When the initial uptake of bis(cyclopentadienyl)ruthenium with no inhibitor on bare C54-TiSi2(001) versus amorphous SiO2 with 4.1 OH per nm² (precursor at 10 Pa) is calculated with transition-state theory on rev-vdW-DF2//r2SCAN+rVV10 (no better than guessing on published processes) (remark: this method missed its lab check on sticking probabilities; first steps on ideal surfaces, not a film's selectivity; one patch of a glass that a learned potential made; the slab has a lower form; this approach missed its lab check on selectivity; uptake on TiSi2(001) may be too high), the log10 of the uptake rate on TiSi2(001) over that on SiO2 (150 °C) is 18.1, the log10 of the uptake rate on TiSi2(001) over that on SiO2 (250 °C) is 14.6 and the log10 of the uptake rate on TiSi2(001) over that on SiO2 (350 °C) is 12.2.